Calculated properties

Crystal  Space group  Functional  ΔH$_{f}$ [eV per atom]
Be2Ga2O5  P21  DFT-r2SCAN  -2.4
Mg$_{3}$NbO$_{4}$N  #1  DFT-r2SCAN  -2.5
BiCd$_{2}$O$_{2}$(AsO$_{4}$)  #36  DFT-r2SCAN  -1.4
LiMgB  Pnma  DFT-r2SCAN  0.0
ReAlSi  #12  r²SCAN+rVV10  -0.5
Cs$_{2}$CaZn$_{2}$Te$_{4}$  #72  DFT-r2SCAN  -1.1
NaBrO2  C2/c  DFT-r2SCAN  -0.6
Li$_{3}$Cu  #221  DFT-r2SCAN  0.1